Calculations on trigonal MgScTa (P3m1) with DFT (PBEsol) (remark: without LO-TO splitting) yield a highest phonon wavenumber at q = 0 (without LO–TO splitting) of 258 cm-1.
With DFT (PBEsol), we obtain for tetragonal Nb2In (I4/mmm) (remark: without LO-TO splitting) a highest phonon wavenumber at q = 0 (without LO–TO splitting) of 199 cm-1.
With PET-OMAD-S (machine-learned potential), we obtain for K3As (P63/mmc) (remark: without LO-TO splitting) a highest phonon wavenumber at q = 0 (without LO–TO splitting) of 137 cm-1.
With HSE06 hybrid DFT, we obtain for orthorhombic Bi4Se3O4 (Amm2) (remark: without LO-TO splitting) a highest phonon wavenumber at q = 0 (without LO–TO splitting) of 430 cm-1.
Calculations on orthorhombic K2EuCdBiSb (I212121) with r2SCAN meta-GGA (remark: without LO-TO splitting) yield a highest phonon wavenumber at q = 0 (without LO–TO splitting) of 141 cm-1.
Calculations on CrAu3 (Pm-3m) with DFT (PBEsol) (remark: without LO-TO splitting) yield a highest phonon wavenumber at q = 0 (without LO–TO splitting) of 185 cm-1.
Calculations on tetragonal In5N4Sb (I-4) with r2SCAN meta-GGA (remark: without LO-TO splitting) yield a highest phonon wavenumber at q = 0 (without LO–TO splitting) of 525 cm-1.
With DFT (PBEsol), we obtain for monoclinic Au10InSn (C2/m) (remark: without LO-TO splitting) a highest phonon wavenumber at q = 0 (without LO–TO splitting) of 150 cm-1.
Calculations on Sc4Au3In (R-3m) with PET-OMat-S (machine-learned potential) (remark: without LO-TO splitting) yield a highest phonon wavenumber at q = 0 (without LO–TO splitting) of 208 cm-1.
Calculations on monoclinic VTaGe4 (C2/m) with DFT (PBEsol) (remark: without LO-TO splitting) yield a highest phonon wavenumber at q = 0 (without LO–TO splitting) of 252 cm-1.
With GAM, we obtain for orthorhombic TiCuAl2 (Imm2) (keeping the CoCuAl2 lattice) (remark: doubtful: it relaxed to a cell whose proportions differ from the given one's by over 8%; without LO-TO splitting) a highest phonon wavenumber at q = 0 (without LO–TO splitting) of 502 cm-1.
With DFT (PBEsol), we obtain for GaB2P3 (P3m1) (at 4 GPa) (remark: without LO-TO splitting) a highest phonon wavenumber at q = 0 (without LO–TO splitting) of 767 cm-1.